Simulation summary

Within DFT-PBEsol, PtRhSi2Y (P4/nmm) is found to have a density of states within about 0.4 eV of the Fermi energy of 0.367 states/eV per atom.
A S substitutional on N (site 3 of 4) in CHf2N (Pmm2) (1/8 substitution) was studied in vdW-DF2, where its density of states within about 0.4 eV of the Fermi energy equals 0.218 states/eV per atom.
Within r2SCAN+rVV10, a Nb substitutional on Pd in In3Pd2 (P-3m1) (1/12 substitution) is found to have a density of states within about 0.4 eV of the Fermi energy of 0.350 states/eV per atom.
A Nb substitutional on Hf in Hf2Zr7 (P-62m) (1/6 substitution) was studied in optPBE-vdW, where its density of states within about 0.4 eV of the Fermi energy equals 1.226 states/eV per atom.
Li substituting for Ru in Ru2Al3 (I4/mmm) (5.56% Li) was studied in r2SCAN+rVV10, where its density of states within about 0.4 eV of the Fermi energy equals 0.271 states/eV per atom.
A neutral B interstitial defect in pentatitanium trisilicide (I4/mcm) (32 atoms/cell) was studied in DFT-r2SCAN, where its density of states within about 0.4 eV of the Fermi energy equals 0.918 states/eV per atom.
Within BLYP, Mn substituting for Mg (next to 4 In and 8 Mg) in Mg6InAl (P4/mmm) (1 in 24) is found to have a density of states within about 0.4 eV of the Fermi energy of 0.441 states/eV per atom, a degree of spin polarisation around EF of -6.48 % and a maximum site-projected spin moment of 3.487 Bohr magnetons.
Hf at a substitutional site in fcc gold (1/27 substitution) was studied in HSEsol, where its density of states within about 0.4 eV of the Fermi energy equals 0.290 states/eV per atom.